Compound & Theory & Remark & Dissociation energy at 0 K [eV] \\
\hline
the gas-phase dissociation PtI4⁺ (rearranged) → PtI3⁺ (rearranged) + I & ωB97M-V//ωB97X-D3(BJ) & not checked against measurements; a ground state's spin is unsure & 1.63 \\